DFT results

Compound  Symmetry  System  Functional  Result
DyCoIn5  P4/mmm  substitutional tin on the indium site (Sn_In) (12-fold site), 1 out of 20  PBEsol  lattice parameter a 4.511 Å; length of lattice vector c 7.391 Å; average distance from the impurity site to the 12 nearest atoms 3.202 Å; per-atom volume change ΔV/V_0 0.282 %
Hf2ZrTiO8  Pm  substitutional nitrogen on the oxygen site (N_O) (site 7 of 8), x_N = 12.5%  PBEsol  lattice parameter a 5.520 Å; unit-cell parameter b 3.277 Å; length of lattice vector c 6.421 Å; average distance from the impurity site to the 12 nearest atoms 2.416 Å; per-atom volume change ΔV/V_0 1.047 %
Ti2MoC3  Pnma  substitutional scandium on the titanium site (Sc_Ti) (site 1 of 2), 1 out of 16  r2SCAN  lattice parameter a 6.144 Å; unit-cell parameter b 4.336 Å; length of lattice vector c 9.214 Å; average distance from the impurity site to the 6 nearest atoms 2.222 Å; per-atom volume change ΔV/V_0 0.798 %
chalcopyrite CuAlS2  -  substitutional tin on the copper site (Sn_Cu), 1 out of 10  r2SCAN  lattice parameter a 5.410 Å; length of lattice vector c 10.38 Å; average distance from the impurity site to the 4 nearest atoms 2.770 Å; per-atom volume change ΔV/V_0 3.454 %